First-principles data

formula, space group, method, result
Ag2CdSnTe4, I-42m, r2SCAN+rVV10, average on-site harmonic force constant for silver 55 N/m; average on-site harmonic force constant for cadmium 68 N/m; average on-site harmonic force constant for tin 142 N/m; average on-site harmonic force constant for tellurium 105 N/m
monoclinic indium monoselenide, -, r2SCAN+rVV10, average on-site harmonic force constant for indium 112 N/m; average on-site harmonic force constant for selenium 105 N/m
Ca10(O2)(PO4)6, P-3, r2SCAN, average on-site harmonic force constant for calcium 124 N/m; average on-site harmonic force constant for phosphorus 1038 N/m; average on-site harmonic force constant for oxygen 319 N/m
Cs3Er2Br9, R-3c, r2SCAN+rVV10, average on-site harmonic force constant for cesium 18 N/m; average on-site harmonic force constant for erbium 160 N/m; average on-site harmonic force constant for bromine 57 N/m
dravite (NaMg3Al6Si6O18(BO3)3(OH)4), -, r2SCAN, average on-site harmonic force constant for oxygen 381 N/m
trigonal EuCrTeO6, "P-31c, no. 163", r2SCAN, average on-site harmonic force constant for europium 139 N/m; average on-site harmonic force constant for chromium 379 N/m; average on-site harmonic force constant for tellurium 677 N/m; average on-site harmonic force constant for oxygen 215 N/m
TlSmS2, R-3m, r2SCAN+rVV10, average on-site harmonic force constant for thallium 26 N/m; average on-site harmonic force constant for samarium 130 N/m; average on-site harmonic force constant for sulfur 86 N/m
Fe(H2PO4)2·2H2O, P21/c, r2SCAN+U+rVV10, average on-site harmonic force constant for iron 164 N/m; average on-site harmonic force constant for hydrogen 225 N/m; average on-site harmonic force constant for phosphorus 1052 N/m; average on-site harmonic force constant for oxygen 441 N/m
orthorhombic CsMn2V2O7Cl, "Pma2, no. 28", r2SCAN+U, average on-site harmonic force constant for cesium 19 N/m; average on-site harmonic force constant for manganese 125 N/m; average on-site harmonic force constant for vanadium 786 N/m; average on-site harmonic force constant for oxygen 238 N/m; average on-site harmonic force constant for chlorine 51 N/m
tetragonal Ba2HfO2S2, "I4/mmm, no. 139", r2SCAN, average on-site harmonic force constant for barium 104 N/m; average on-site harmonic force constant for hafnium 233 N/m; average on-site harmonic force constant for oxygen 120 N/m; average on-site harmonic force constant for sulfur 111 N/m
MgNi2O3, Immm, r2SCAN+U, average on-site harmonic force constant for magnesium 178 N/m; average on-site harmonic force constant for nickel 209 N/m; average on-site harmonic force constant for oxygen 185 N/m
BiCrNbO6, Cmm2, r2SCAN+U, average on-site harmonic force constant for bismuth 302 N/m; average on-site harmonic force constant for chromium 306 N/m; average on-site harmonic force constant for niobium 399 N/m; average on-site harmonic force constant for oxygen 192 N/m